Calculated properties

trigonal Mn4Sb2O9 (P-3c1, trigonal) by r2SCAN+U → overpotential for the oxygen evolution reaction (OER) 0.55 V, reaction free energy of the OH* → O* step 1.78 eV, Gibbs free energy of OH adsorption 0.89 eV
FeTi3O7 (P-1) by DFT (r2SCAN) → overpotential for the oxygen evolution reaction (OER) 1.09 V, reaction free energy of the OH* → O* step 1.20 eV, absolute difference between 1.6 eV and the free energy change of the OH-to-O step 0.40 eV
monoclinic Sr2ScRuO6 (P21/c, monoclinic) by DFT (r2SCAN) → overpotential for the oxygen evolution reaction (OER) 0.86 V, reaction free energy of the OH* → O* step 1.56 eV, Gibbs free energy of OH adsorption 0.17 eV, absolute difference between 1.6 eV and the free energy change of the OH-to-O step 0.04 eV
tetragonal Ni4FeO5 (I4/m, tetragonal) by r2SCAN+U → overpotential for the oxygen evolution reaction (OER) 0.86 V, reaction free energy of the OH* → O* step 2.09 eV, Gibbs free energy of OH adsorption 0.39 eV
MoO(PO4) (P4/n) by r2SCAN+U → overpotential for the oxygen evolution reaction (OER) 0.87 V, reaction free energy of the OH* → O* step 1.12 eV, Gibbs free energy of OH adsorption 1.61 eV, absolute difference between 1.6 eV and the free energy change of the OH-to-O step 0.48 eV